formula & space group & system & method & remark & result \\
\hline
rhombohedral BiRhF6 & R-3 & substitutional Pt impurity at the Rh site (Pt(Rh)), 1 in 4 & mBEEF & - & cell spin magnetic moment 0.999 μB; maximum local spin moment 0.688 μB \\
monoclinic ZnMoO4 & - & substitutional Rh impurity at the Mo site (Rh(Mo)), 1 in 4 & GGA-PBEsol & - & cell spin magnetic moment 3 μB; maximum local spin moment 1.206 μB \\
trigonal BaMnWO6 & P312 & neutral O vacancy (V(O)), 27-atom cell & MS-B86bl & - & cell spin magnetic moment 11 μB; maximum local spin moment 3.599 μB \\
cubic ZrMnZn4 & F-43m & neutral Mn vacancy (V(Mn)), 24-atom cell & HSE & doubtful & cell spin magnetic moment 4.316 μB \\
tetragonal BaAgSF & P4/nmm & substitutional As impurity at the S site (As(S)), 1 in 8 & r²SCAN & doubtful & cell spin magnetic moment 0.333 μB; maximum local spin moment 0.099 μB \\
orthorhombic Na2HgBr4 & Cmmm & neutral Na vacancy (V(Na)), 28-atom cell & r²SCAN & - & cell spin magnetic moment 1 μB; maximum local spin moment 0.093 μB \\
monoclinic Hg5SSeTe3 & Cm & neutral Hg vacancy (V(Hg)) (next to 4 Te), 30-atom cell & GGA-PBEsol & doubtful & cell spin magnetic moment 0.171 μB; maximum local spin moment 0.010 μB \\
trigonal Mg2SiO4 & P-3m1 & substitutional Cu impurity at the Mg site (Cu(Mg)) (site 2 of 2), 1 in 12 & r²SCAN & - & cell spin magnetic moment 1 μB; maximum local spin moment 0.681 μB \\
tetragonal Cu2CoSnSe4 & I-42m & substitutional Bi impurity at the Sn site (Bi(Sn)), 1 in 4 & r²SCAN & doubtful & cell spin magnetic moment 0.111 μB; maximum local spin moment 2.298 μB \\
CdZn4Se2Te3 & Cm & Bi substituting for Te (next to 3 Cd and 1 Zn), 1 in 9 & r2SCAN+rVV10 & doubtful: the moment doesn't fit the electron count, so bands are partly filled on this k-mesh & cell spin magnetic moment 0.556 μB; maximum local spin moment 0.122 μB \\
triclinic Ag3SbF12 & P-1 & neutral F vacancy (V(F)) (site 4 of 6), 32-atom cell & GGA-PBEsol & doubtful: the moment doesn't fit the electron count, so bands are partly filled on this k-mesh & cell spin magnetic moment 0.582 μB; maximum local spin moment 0.124 μB \\
orthorhombic K3F2Br & Immm & substitutional S impurity at the Br site (S(Br)), 1 in 5 & GGA-PBEsol & - & cell spin magnetic moment 1 μB; maximum local spin moment 0.859 μB \\